DFT results

A neutral indium-site vacancy (site 1 of 4) in In7As2Sb5 in C2/m (42-atom cell, μ_i = μ_i(pure element)) was studied in HSE (remark: doubtful: it includes the strain energy of another functional's geometry), where its energy of formation equals 0.13 eV.
Within GGA-PBEsol, a neutral nitrogen interstitial defect in Ta2V3Co in R-3m (24-atom cell, μ_i = μ_i(pure element)) is found to have an energy of formation of -0.90 eV.
Within revTPSS, a neutral aluminum-site vacancy (site 6 of 7) in Al7P3As4 in P1 (28-atom cell, μ_i = μ_i(pure element)) (remark: doubtful: it includes the strain energy of another functional's geometry) is found to have an energy of formation of 4.30 eV.
A neutral P-on-Cd antisite in BaCdP2O7 in P-1 (44-atom cell, from the pure elements) was studied in SevenNet-l3i5+D3(BJ) (machine-learned potential), where its energy of formation equals 2.55 eV.
A neutral Co-on-Al antisite (next to 6 Al, 4 Ni and 4 Ru) in Ru3CoNi2Al6 in Amm2 (24-atom cell, from the pure elements) was studied in PET-OMat-S (machine-learned potential), where its energy of formation equals 1.77 eV.
A neutral tantalum-site vacancy in ZrTaSi in P4/nmm (24-atom cell, μ_i = μ_i(pure element)) was studied in HSE (remark: doubtful: it includes the strain energy of another functional's geometry), where its energy of formation equals 2.50 eV.
Within r²SCAN, a neutral selenium-on-antimony antisite (3-fold site) in KSb2Se4 in P-1 (28-atom cell, μ_i = μ_i(pure element)) (remark: doubtful: it includes the strain energy of another functional's geometry) is found to have an energy of formation of 1.70 eV.
A neutral phosphorus-on-aluminum antisite (site 5 of 5) in GaAl5P3As3 in Pmm2 (24-atom cell, μ_i = μ_i(pure element)) was studied in DFT-LDA (remark: doubtful: it includes the strain energy of another functional's geometry), where its energy of formation equals 2.71 eV.
Within optB88-vdW, a neutral B interstitial in Zr4Zn3Al in P4/mmm (32-atom cell, from the pure elements) (remark: doubtful: it includes the strain energy of another functional's geometry) is found to have an energy of formation of 0.26 eV.
Within r²SCAN, a neutral nickel interstitial in BaNi4Au8 in I4/mmm (26-atom cell, μ_i = μ_i(pure element)) is found to have an energy of formation of 2.33 eV.
A neutral aluminum-site vacancy in MgAg6Al in P4/mmm (32-atom cell, μ_i = μ_i(pure element)) was studied in r2SCAN+D3(BJ)-ATM, where its energy of formation equals 1.06 eV.
Within GGA-PBEsol, a neutral hafnium-on-zirconium antisite in Hf6Zr2Mn in P-62m (27-atom cell, μ_i = μ_i(pure element)) is found to have an energy of formation of -0.02 eV.
Within r²SCAN, a neutral palladium-site vacancy in 1T-PdSe2 in P-3m1 (27-atom supercell, Se-rich conditions) (remark: doubtful: it includes the strain energy of another functional's geometry) is found to have an energy of formation of 1.62 eV.
A neutral Co-on-Fe antisite in NbFeCo4 in F-43m (24-atom cell, from the pure elements) was studied in GGA-PBEsol, where its energy of formation equals 0.14 eV.
A neutral Cl vacancy in Ba3In2O5Cl2 in I4/mmm (24-atom cell, from the pure elements) was studied in PET-OMat-S (machine-learned potential), where its energy of formation equals 3.65 eV.
A neutral Ca vacancy (site 1 of 2) in Ca3Sb2S4Te2 in C2/m (33-atom cell, from the pure elements) was studied in vdW-DF-cx (remark: doubtful: it includes the strain energy of another functional's geometry), where its energy of formation equals 6.71 eV.